Calculated properties

* H/Si(100)-(2×1) at 1 ML coverage (one H on each dimerized Si), band of the rock of CH3 bonded to O (4 modes per cell) at the reacting site after the step Si-H* + Si(nPr)(OMe)3 → Si-Si(nPr)(OMe)2* + MeOH, cell area 1.2 nm²: rev-vdW-DF2 (remark: the product may have lower forms) harmonic band position averaged over modes with intensities as weights 1158 cm^-1
* α-cristobalite SiO2(101) with 4.9 single silanols per nm², band of the bend of OH bonded to Si (mixed with the Si-O stretch of OH bonded to Si; the 2nd highest in wavenumber of 3 such; 4 modes per cell) at the reacting site after the step Hf-O-H* + ZrCl4 → Hf-O-ZrCl3* + HCl (earlier: HfCl4 binds at O-H and loses Cl as HCl, then H2O replaces the grafted group's Cl with OH, releasing HCl (three times)), 1.6 nm² cell: PBEsol (remark: such values missed their lab check in r2SCAN+rVV10; the product may have lower forms) harmonic band position averaged over modes with intensities as weights 931 cm^-1